First-principles data

- Ca3CuAl3 [C2/m]: r2SCAN meta-GGA N(EF) 0.64 per eV per atom
- tetragonal Y2MnRh4Ge3 [P-4m2, tetragonal]: r2SCAN meta-GGA N(EF) 0.47 per eV per atom
- monoclinic La4CoSb [P2_1/m, monoclinic]: r2SCAN meta-GGA N(EF) 0.66 per eV per atom
- HfTiAsP [P-3m1]: r2SCAN meta-GGA N(EF) 0.29 per eV per atom
- tetragonal Sc2RhAg [P4/mmm, tetragonal]: r2SCAN meta-GGA N(EF) 0.59 per eV per atom
- monoclinic Fe7Co [P2/m, monoclinic]: r2SCAN meta-GGA N(EF) 0.63 per eV per atom
- HfTi2 [P6/mmm]: r2SCAN meta-GGA N(EF) 0.57 per eV per atom
- Sc4Pd9Al24 [P-1]: r2SCAN meta-GGA N(EF) 0.22 per eV per atom
- orthorhombic La2InSi2 [Pbam, orthorhombic]: r2SCAN meta-GGA N(EF) 0.36 per eV per atom
- Mg2FeRuGe2 [Ibam]: r2SCAN meta-GGA N(EF) 0.23 per eV per atom
- monoclinic BaAu2Zn3 [C2/m, monoclinic]: r2SCAN meta-GGA N(EF) 0.33 per eV per atom
- orthorhombic Ca5Ni [Pnma, orthorhombic]: r2SCAN meta-GGA N(EF) 0.80 per eV per atom